{"formula": "adsorbed SiH₂Cl₂ on Si-terminated CoSi₂(111) carrying 5.4 pre-adsorbed Co per nm²", "case": "periodic surface cell of 1.12 square nanometres", "xc": "rev-vdW-DF2", "remark": "an adsorbed state may be short-lived; it may split as it lands", "sum of net atomic Bader charges over the adsorbate [e]": -0.18, "Δφ on adsorption [eV]": 0.47, "largest harmonic frequency of the adsorbed species [1/cm]": 1832}
{"formula": "aqueous-phase Si–N bond breaking by H₃PO₄ in silicon nitride modeled by the SiF₃-N(SiH₃)₂ cluster", "case": "2 additional explicit H₂O, etchant at 1 mol L⁻¹, associative reaction path", "xc": "LC-ωPBE-D3(BJ)/SMD//B3LYP-D4", "remark": "this method missed its lab check", "Gibbs energy of the Si–O bond-forming transition state TS4 referenced to infinitely separated reactants at 25 °C [kJ mol⁻¹]": 35.5, "Gibbs free energy change from the separated reactants to the fourth intermediate (an adduct) at 25 °C [kJ mol⁻¹]": -8.4, "ΔG(TS5) vs. separated reactants (H transfer, 25 °C) [kJ mol⁻¹]": -8.9, "relative Gibbs energy of intermediate 5 (adduct, 25 °C, separated reactants = 0) [kJ mol⁻¹]": -11.6, "Gibbs energy of the sixth transition state relative to the separated reactants (Si-N breaks and H transfer, 25 °C) [kJ/mol]": 15.6, "G(product complex) − G(separated reactants) at 25 °C [kJ mol⁻¹]": -22.2}
{"formula": "diffusion of the pair of substitutional Cu and a vacancy on Ti sites along the Σ3 (111)[1-10] symmetric tilt grain boundary in rock-salt TiN", "xc": "RPBE", "remark": "not checked against measurements", "energy change on moving the defect from bulk TiN to the boundary (negative if energetically favourable) [eV]": 0.15}
{"formula": "Hf(NEtMe)4 adsorbed on GaN(0001), with NH2 on three in four of the top Ga atoms and NH3 on the rest", "case": "0.95 intact molecules per nm²", "xc": "ωB97M-V//r2SCAN+rVV10", "remark": "not checked against measurements; the slab has an unscreened polarization field", "Ead (negative values indicate attraction to the surface) [eV]": -1.03}
{"formula": "adsorbed Rh(acac)(CO)₂ → adsorbed Rh(CO)₂ + adsorbed acac on Rh(111) pre-covered by CH₃ at 6.4 nm⁻²", "case": "1.57 nm² cell, acac: acetylacetonate", "xc": "harmonic transition-state theory on r2SCAN+rVV10//rev-vdW-DF2", "remark": "the same calculation in rev-vdW-DF2 missed its lab check on clean surfaces' barriers; any barrier to entering the layer is left out; DFT didn't follow the whole path; the slab's lower magnetic state isn't used; may be too fast, as any rise to the separated fragments isn't counted", "log10 of the reactive sticking probability at 300 °C, assuming no blocking by the layer": -5.2}
{"formula": "a-InGaZnO (In:Ga:Zn = 2:1:3)", "case": "O atom (neighbours Ga at 1.79 Å (which has 4 O), In at 2.13 Å (5 O), In at 2.17 Å (4 O); 2.68 Å from the defect) at an O vacancy (charge 0; the missing O was bonded to 1 In, 2 Ga and 1 Zn; nearest metals Ga at 1.5 Å, In at 1.9 Å, Zn at 2.0 Å, Ga at 2.4 Å and In at 3.2 Å), convolved with a 1 eV broadening function, energies calibrated on the observed peak of ZnO", "xc": "LAK with a full core hole on r2SCAN geometries", "remark": "such values missed their lab check; a learned potential made the glass", "oxygen K-edge photoabsorption onset (defined by σ reaching 0.25 Mb) [eV]": 531.50, "O K-edge XAS centroid (528–548 eV) [eV]": 538.48, "E_peak (O K-edge XAS, peak 1 of 4) [eV]": 533.0, "photon energy of O K-edge absorption peak 2 of 4 [eV]": 536.0, "hν at O K-edge XAS peak 3 of 4 [eV]": 538.0, "O K-edge XANES peak energy (peak 4 of 4) [eV]": 541.8}
{"formula": "clean TiO₂-terminated (001) surface of tetragonal SrTiO₃", "case": "etch step PF3(g) → F (on 1 Ti) + PF2 (on 1 O and 1 Ti) (PF3 breaking its P-F bond), in-plane supercell area: 1.21 nm2", "xc": "ωB97M-V//r2SCAN+rVV10", "remark": "not checked against measurements", "binding energy of the reactant on the surface before reaction (negative if bound) [eV]": -0.65, "E(product) − E(separated reactants) [eV]": -2.25}
{"formula": "diamond cubic Si", "case": "Pt–Ge complex (Pt_Si–Ge_Si), total magnetic moment 0 μB for q = 0 and 1 μB for q = -1", "xc": "DD-r2SCAN", "remark": "the spin is unsure; the pair isn't bound at some charges; the carrier changes its orbital on the way; such barriers missed their lab check, and real ones can be far lower", "ΔEb for e⁻ capture (Marcus), initial charge state 0 [eV]": 0.03}
{"formula": "otherwise H-covered InN(0001)-2×2 with N adatoms", "case": "reaction CH3* + H* → CH4(g) (recombinative desorption) at an adatom and the nearest rest atom (N-CH3 and In-H), 1.30 nm² cell", "xc": "r2SCAN+rVV10", "remark": "not checked against measurements", "pre-desorption reaction energy (to adsorbed products) [eV]": 1.25}
{"formula": "m-ZrO₂", "case": "Ag at the Zr position (Ag_Zr), q = -2, S = 1/2, approximately C1 symmetry", "xc": "PBEsol on HSE06 geometries", "integrated spin density summed over all Ag sites [electrons]": 0.44, "integrated spin density summed over all O sites [electrons]": 0.53, "integrated spin density summed over all Zr sites [electrons]": 0.03}
{"formula": "a-InGaZnO (In:Ga:Zn = 2:2:1)", "case": "O atom (neighbours Ga at 1.85 Å (which has 4 O), Ga at 1.99 Å (6 O), In at 2.07 Å (6 O)), defect-free melt-quenched model 7, after rearrangement to a lower-energy configuration, 1 eV broadening, energies calibrated against the measured peak of ZnO", "xc": "r2SCAN with a full core hole", "remark": "not checked against measurements; a learned potential made the glass", "O K-edge XAS peak cross-section (1st of 4 peaks) [Mb]": 1.01, "σ_abs at O K-edge peak 2 of 4 [Mb]": 0.77, "oxygen K-edge X-ray absorption cross section at peak 3 of 4 [Mb]": 0.65, "oxygen K-edge X-ray absorption cross section at peak 4 of 4 [Mb]": 0.38}
{"formula": "additional iridium atom in the amorphous MgAl₂O₄ matrix", "case": "q = +2, average of the lowest-energy sites of the cells", "xc": "DFT (r2SCAN)", "remark": "a learned potential made the glass", "Ir Bader charge [e]": 0.74, "spin moment of the whole cell (N↑ − N↓) [Bohr magnetons]": 1}